Calculated properties

* vanadium (V) (Im3̄m), ε_biax = +1.5% in the (110) plane, all other strains zero: MACE-MPA-0 (machine-learned potential) strain energy 6.668 meV per atom, ⟨σ_∥⟩ (tension positive) 5.157 GPa
* purple gold (AuAl₂), +0.8% (110) biaxial strain: EAM (force field) strain energy -4.224 meV per atom, ⟨σ_∥⟩ (tension positive) -3.791 GPa